Calculated properties

We ran r2SCAN+rVV10 on AgBi4Te2 (P-3m1) and found that its magnetization M is 0.00 Bohr magnetons per atom.

We ran DFT-r2SCAN on Fe3PdAs8 (P2/m) and found that its magnetization M is 0.01 Bohr magnetons per atom.

When Sc3Zr3TaN8 (R-3m) is calculated with DFT-r2SCAN, the magnetization M is 0.00 Bohr magnetons per atom.

We ran r2SCAN+rVV10 on LiSnB6 (Cmce) and found that its magnetization M is 0.00 Bohr magnetons per atom.

We ran DFT-HSE06 on LiCu5Al6Si11P20Se4 (P1) and found that its magnetization M is 0.00 Bohr magnetons per atom.

We ran r2SCAN+rVV10 on Ba5In2Se8 (Cmcm) and found that its magnetization M is 0.00 Bohr magnetons per atom.

When Ba3V2S8 (I-43d) is calculated with DFT-r2SCAN, the magnetization M is 0.00 Bohr magnetons per atom.

We ran DFT-r2SCAN on Sc6C2O2N (P-3m1) and found that its magnetization M is 0.00 Bohr magnetons per atom.

We ran DFT-r2SCAN on TaVNiB2 (Imm2) and found that its magnetization M is 0.00 Bohr magnetons per atom.

When Ni2In-type Zr2Al is calculated with DFT-PBEsol, the magnetization M is 0.00 Bohr magnetons per atom.

When caesium platinide (Cs2Pt) (P63/mmc) is calculated with DFT-r2SCAN, the magnetization M is 0.00 Bohr magnetons per atom.

When indium mononitride (InN) is calculated with r2SCAN+rVV10, the magnetization M is 0.00 Bohr magnetons per atom.

We ran DFT-r2SCAN on SrPb2Ge2O7 (R-3c) and found that its magnetization M is 0.00 Bohr magnetons per atom.

When ReTeSe (F-43m) is calculated with r2SCAN+rVV10, the magnetization M is 0.00 Bohr magnetons per atom.

We ran r2SCAN+rVV10 on Sc4O2S3 (P63/mmc) and found that its magnetization M is 0.00 Bohr magnetons per atom.

We ran DFT-r2SCAN on Cu3AgP8 (Pc) and found that its magnetization M is 0.00 Bohr magnetons per atom.

We ran r2SCAN+rVV10 on Na2S3 (Pnma) and found that its magnetization M is 0.00 Bohr magnetons per atom.

We ran r2SCAN+rVV10 on Cd3Te2S (P3m1) and found that its magnetization M is 0.00 Bohr magnetons per atom.

We ran B3LYP on Li2ZnAl2(CN2)5 (C2221) and found that its magnetization M is 0.00 Bohr magnetons per atom.

We ran DFT-r2SCAN on Zr2ZnO (P63/mmc) and found that its magnetization M is 0.00 Bohr magnetons per atom.

When Ta3As2Se (P-62m) is calculated with r2SCAN+rVV10, the magnetization M is 0.00 Bohr magnetons per atom.

When Cu3In9Se14 (P1) is calculated with DFT-r2SCAN, the magnetization M is 0.00 Bohr magnetons per atom.

We ran DFT-r2SCAN on Pt2AlSi3 (P-4m2) and found that its magnetization M is 0.00 Bohr magnetons per atom.

We ran DFT-PBEsol on Zr6NbN8 (Fm-3m) and found that its magnetization M is 0.00 Bohr magnetons per atom.

We ran DFT-r2SCAN on Sc15Ru20In4Ga (P1) and found that its magnetization M is 0.00 Bohr magnetons per atom.

When LiBeSb (F-43m) is calculated with r2SCAN+rVV10, the magnetization M is 0.00 Bohr magnetons per atom.

When CsRb2Fe8Te8 (Immm) is calculated with DFT-r2SCAN, the magnetization M is 0.00 Bohr magnetons per atom.

We ran r2SCAN+rVV10 on ditin trioxide (Sn2O3) (R-3) and found that its magnetization M is 0.00 Bohr magnetons per atom.

We ran DFT-HSE06 on Nb3Sb3O13 (Cm) and found that its magnetization M is 0.00 Bohr magnetons per atom.

We ran DFT-PBEsol on Nb2CH (P-3m1) and found that its magnetization M is 0.00 Bohr magnetons per atom.

When Ag3In8Ga (P422) is calculated with DFT-r2SCAN, the magnetization M is 0.00 Bohr magnetons per atom.

When Al2Rh4O9 (P321) is calculated with DFT-HSE06, the magnetization M is 0.00 Bohr magnetons per atom.